First-principles data

Task: estimate the r2SCAN+rVV10 result for Mo(CO)6 adsorbed on a full inhibitor layer of benzaldehyde (bound by benzaldehyde → benzaldehyde*; 2.2 per nm²), less one molecule per cell, on bare TiN(100) (1.78 nm² cell) (remark: its electronic state is in doubt).
Answer: closest O···Ti contact, O of the molecule to Ti of the surface 2.11 angstrom, closest C···Ti contact, C of the molecule to Ti of the surface 2.15 angstrom, height of the precursor Mo atom above the topmost heavy atom of the undisturbed layer -0.1 angstrom and net Bader charge of the adsorbed molecule -1.19 e